Rh2Ge–AlN(000-1) interface by r²SCAN -> interface energy 2.15 J/m²
In0.4375Al0.5625P0.5Sb0.5/Al0.4375In0.5625As heterostructure (substrate: InP(001)) by HSE06 + spin-orbit coupling -> electron barrier from the first layer into the second -0.561 eV, hole barrier from the first layer into the second 0.360 eV, calculated first layer's gap 1.494 eV, calculated second layer's gap 1.293 eV
NdMg2(100) on Sr3Ti2O7(001) by r²SCAN+rVV10 -> shortest distance across 1.93 Å, interface dipole 2.18 eV
Al0.5625Ga0.4375As/AlAs0.375P0.625 on GaAs(001) by HSE06 + spin-orbit coupling -> electron barrier from the first layer into the second -0.522 eV, hole barrier from the first layer into the second 0.461 eV, calculated first layer's gap 1.956 eV, calculated second layer's gap 1.895 eV